- clean Ru(0001), reaction Ta(NtBu)(NMe2)3 → Ta(NtBu)(NMe2)2* + NMe2* (Ta(NtBu)(NMe2)3 = (tert-butylimido)tris(dimethylamido)tantalum) at a full inhibitor layer of butanethiol (bound by BuSH → C4H9S* + ½ H2; 5.7 per nm²), 1.57 nm² cell: optB88-vdW//r²SCAN+rVV10 (remark: not checked against measurements; a surface atom is drawn up, over an unknown barrier; from a constrained structure, not a true saddle) TS energy relative to separated reactants 6.23 eV, activation energy Ea referenced to the adsorbed state 7.21 eV, change in transition-state energy due to the inhibitor (inhibited − uninhibited, most favorable site on each) 9.16 eV
- bare Cu(111), reaction HfCp(NMe2)3 → C11H22HfN3* + H* (by C-H scission; HfCp(NMe2)3 = (cyclopentadienyl)tris(dimethylamido)hafnium) at a full inhibitor layer of butanoic acid (bound by nPrCOOH → C4H7O2* + ½ H2; 6.1 per nm²), 1.48 nm² cell: r²SCAN+rVV10 (remark: not checked against measurements; a surface atom is drawn up, over an unknown barrier; from a constrained structure, not a true saddle; the inhibitors move aside, over an unknown barrier) TS energy relative to separated reactants 3.29 eV, activation energy Ea referenced to the adsorbed state 3.84 eV, change in transition-state energy due to the inhibitor (inhibited − uninhibited, most favorable site on each) 3.94 eV
- Si(100)-(2×1), with one OH and one H on each dimer, and every OH on the same side of the row, MoCl5 adsorbed on a full inhibitor layer of (dimethylamino)trimethylsilane (bound by SiMe3(NMe2) + H* → SiC3H9* + C2H7N; 3.4 per nm²), 1.18 nm² cell, gas at 10 Pa: transition-state theory on rev-vdW-DF2//r²SCAN+rVV10 (remark: not checked against measurements; with estimated vibrations) log10(equilibrium coverage) of the molecularly adsorbed species at 400 °C, as a fraction of sites and with reactions neglected -9.0
- clean W(110), reaction Hf(NMe2)4 → C8H23HfN4* + H* (by C-H scission; Hf(NMe2)4 = tetrakis(dimethylamido)hafnium) at a full inhibitor layer of 1-hexene (bound by BuCHCH2 → C6H11* + ½ H2; 3.4 per nm²), 1.48 nm² cell: rev-vdW-DF2//r²SCAN+rVV10 (remark: not checked against measurements; the inhibitors move aside, over an unknown barrier) TS energy relative to separated reactants 0.91 eV, activation energy Ea referenced to the adsorbed state 1.69 eV, change in transition-state energy due to the inhibitor (inhibited − uninhibited, most favorable site on each) 3.95 eV, reaction energy from the separated reactants to the adsorbed products 0.11 eV
- F/NH-terminated amorphous Si3N4 (4.3 F nm⁻², 4.3 NH nm⁻²), reaction N-H* + Ru(PhEt)(Et-chd) → N-Ru(PhEt)(Et-chd·H)* (Ru(PhEt)(Et-chd) = (1-ethyl-1,4-cyclohexadiene)(ethylbenzene)ruthenium), 1.16 nm² cell, gas at 10 Pa: transition-state theory on HSE06-D3(BJ)//r²SCAN+rVV10 (remark: r2SCAN+rVV10 missed its lab check on sticking probabilities; a lower path may exist; crowded by its periodic images; its edge-sharing tetrahedra may be unusually reactive; one patch of a glass that a learned potential made; the path runs on past a lower product; the product can fall back, so it assumes a further step that takes 1 s; the saddle may be that of another motion; the slab has a lower form; with estimated vibrations) log10 of net reaction events per site per second at 150 °C, disregarding competing reactions -19.0, log10 of net reaction events per site per second at 250 °C, disregarding competing reactions -18.4, log10 of net reaction events per site per second at 350 °C, disregarding competing reactions -17.9, log10 of net reaction events per site per second at 450 °C, disregarding competing reactions -17.6
- bare (100) face of TiN, reaction Ru(tmm)(CO)3 → Ru(tmm)(CO)2* + CO* (Ru(tmm)(CO)3 = tricarbonyl(trimethylenemethane)ruthenium) at a full inhibitor layer of 1-octanethiol (bound by OctSH → C8H17S* + ½ H2; 5.6 per nm²), less one molecule per cell,, 1.78 nm² cell, gas at 10 Pa: transition-state theory on rev-vdW-DF2//r²SCAN+rVV10 (remark: not checked against measurements; a higher saddle may lie on the way; from a constrained structure, not a true saddle; the reference layer relaxed to a lower form; with estimated vibrations) log10 of the rate constant of the reverse reaction in s⁻¹ at 250 °C 5.0
- amorphous HfO2 with 6.7 OH per nm², reaction [C4H9S]* + Y(MeCp)3 → MeCp* + [C4H9S]Y(MeCp)2 (Y(MeCp)3 = tris(methylcyclopentadienyl)yttrium) at a full inhibitor layer of butanethiol (bound by BuSH + OH* → C4H9S* + H2O; 3.3 per nm²), 1.19 nm² cell, gas at 10 Pa: transition-state theory on ωB97M-V//r²SCAN+rVV10 (remark: not checked against measurements; in the adsorbed product the ligand only bridges to the surface; one patch of a glass that a learned potential made; with estimated vibrations) Arrhenius-form activation energy for release of the gaseous product from the surface at 250 °C 1.69 eV, log10 of the first-order rate constant for desorption of the gaseous product in s⁻¹ at 250 °C 5.0
- Ge(100)-(2×1), with one H on each dimer atom, (tert-butyl)phosphine adsorbed, 1.28 nm² cell: r²SCAN+rVV10 dipole moment change per cell upon adsorption (positive end outward = positive) 0.24 e Å, ZPVE contribution to the adsorption energy 0.02 eV, entropy change upon adsorption within the harmonic approximation, T = 250 °C, p = 1 bar -153 J/(mol K)
- hexagonal La2O3(0001) surface with a hydroxyl density of 10.0 OH/nm², reaction [C4H9S]* + Hf(NMe2)4 → NMe2* + [C4H9S]Hf(NMe2)3 (Hf(NMe2)4 = tetrakis(dimethylamido)hafnium) at a full inhibitor layer of butanethiol (bound by BuSH + OH* → C4H9S* + H2O; 5.8 per nm²), 1.20 nm² cell, gas at 10 Pa: transition-state theory on HSE06-D3(BJ)//r²SCAN+rVV10 (remark: not checked against measurements; from a constrained structure, not a true saddle; the slab has a lower form; the surface has many forms, and lower ones may exist; with estimated vibrations) kB T² d ln k/dT for the reaction from the adsorbed state at 250 °C 9.45 eV, log10[k(250 °C)/s⁻¹] for the adsorbed precursor state reacting -83.9, log10 of the reaction probability at 250 °C -98.2
- clean Co(0001), bis(ethylcyclopentadienyl)ruthenium adsorbed on a full inhibitor layer of butylphosphonic acid (bound by BuPO3H2 → PC4H10O3* + ½ H2; 5.4 per nm²), less one molecule per cell,, 1.47 nm² cell: transition-state theory on rev-vdW-DF2//r²SCAN+rVV10 (remark: not checked against measurements; with estimated vibrations) log10 of the rate coefficient for molecular desorption in s⁻¹ at 150 °C 11.5, log10 of the rate coefficient for molecular desorption in s⁻¹ at 250 °C 12.8
- amorphous SiO2 surface with an OH density of 4.1 nm⁻², reaction Co(CO)3(NO) → Co(CO)2(NO)* + CO, 1.45 nm² cell: HSE06-D3(BJ)//r²SCAN+rVV10 (remark: r2SCAN+rVV10 missed its lab check on barriers; its electronic state is in doubt; one patch of a glass that a learned potential made; the slab has a lower form) activation energy Ea referenced to the adsorbed state 1.38 eV, TS energy relative to separated reactants 0.62 eV
- model native oxide of Mo: a-MoO3, 4.1 OH nm⁻², reaction O-[C5H5N]* + MoO2Cl2 → O-MoOCl2(O[C5H5N])* at a full inhibitor layer of pyridine (bound by pyridine → C5H4N* + H*; 2.0 per nm²), less one molecule per cell,, 1.46 nm² cell: r²SCAN+rVV10 (remark: not checked against measurements; one patch of a glass that a learned potential made) reaction energy from the separated reactants to the adsorbed products -0.15 eV
- clean Pt(111), reaction MoCl5 → MoCl4* + Cl* at a full inhibitor layer of butanal (bound by butanal → C4H7O* + ½ H2; 5.4 per nm²), 1.67 nm² cell: r²SCAN+rVV10 (remark: not checked against measurements; the inhibitors move aside, over an unknown barrier; the reference layer relaxed to a lower form) TS energy relative to separated reactants 0.41 eV, change in transition-state energy due to the inhibitor (inhibited − uninhibited, most favorable site on each) 3.52 eV
- wurtzite-structure (B4) CoO(0001) with 5.7 bridging OH per nm², standing in for the native oxide of cobalt, reaction Ru(tmm)(CO)3 → C7H5O3Ru* + H* (by C-H scission, and then H2O leaves to the gas; Ru(tmm)(CO)3 = tricarbonyl(trimethylenemethane)ruthenium) at a full inhibitor layer of aniline (bound by aniline + OH* → C6H6N* + H2O; 3.6 per nm²), 1.40 nm² cell, gas at 10 Pa: transition-state theory on optB88-vdW//r²SCAN+rVV10 (remark: not checked against measurements; an upper limit; from a constrained structure, not a true saddle; this method nearly closes the oxide's gap; with estimated vibrations) kB T² d ln k/dT for the reaction from the adsorbed state at 250 °C 1.76 eV, log10[k(250 °C)/s⁻¹] for the adsorbed precursor state reacting -4.0, log10 of the reaction probability at 250 °C -14.8
- disordered RuO2 layer on Ru(0001), with 3.8 OH per nm² (a model of ruthenium's native oxide), reaction AlMe3 → AlMe2* + Me* (AlMe3 = trimethylaluminium), 1.57 nm² cell: RPBE//r²SCAN+rVV10 (remark: not checked against measurements; its electronic state is in doubt; one patch of a glass that a learned potential made) reaction energy from the separated reactants to the adsorbed products -0.41 eV
- Cu2O(100) with 5.6 bridging OH per nm² (a model of copper's native oxide), carrying the product of Mo(cht)(CO)3 → Mo(cht)(CO)2* + CO, H2 adsorbed, 1.43 nm² cell: r²SCAN+rVV10 (remark: not checked against measurements; the reference surface relaxed to a lower form) molecular adsorption energy (negative if bound) -0.10 eV
- OH/H-terminated Si0.5Ge0.5(100) (Si-OH and Ge-H on every dimer, alternating from side to side along the row), reaction O-H* + Ru(tmm)(CO)3 → O-Ru(CO)3(tmm·H)* (Ru(tmm)(CO)3 = tricarbonyl(trimethylenemethane)ruthenium), 1.22 nm² cell: HSE06-D3(BJ)//r²SCAN+rVV10 (remark: r2SCAN+rVV10 missed its lab check on barriers; a lower path may exist; one random arrangement of the alloy; the saddle covers only part of the step; the saddle may be that of another motion) activation energy Ea referenced to the adsorbed state 1.10 eV, TS energy relative to separated reactants 0.43 eV
- amorphous Al2O3 with 7.2 OH/nm² after Ru(chd)(CO)3 → Ru(chd)(CO)2* + CO, reaction Ru(chd)(CO)2* + H2 → RuH(CO)2(chd·H)* (and then RuC8H10O2 leaves to the gas), 1.11 nm² cell: ωB97M-V//r²SCAN+rVV10 (remark: not checked against measurements; one patch of a glass that a learned potential made; the saddle covers only part of the step; the saddle may be that of another motion; the slab has a lower form) activation energy Ea referenced to the adsorbed state 0.82 eV, TS energy relative to separated reactants 0.69 eV
- hydroxylated monoclinic ZrO2 (-111) surface, 4.5 bridging OH/nm², with the reaction product of O-H* + MoOF4 → O-MoOF3* + HF, reaction MoOF3* + H2 → MoHOF2* + HF, 1.33 nm² cell, gas at 10 Pa: transition-state theory on ωB97M-V//r²SCAN+rVV10 (remark: not checked against measurements) Arrhenius-form activation energy for release of the gaseous product from the surface at 250 °C 0.34 eV, log10 of the first-order rate constant for desorption of the gaseous product in s⁻¹ at 250 °C 11.9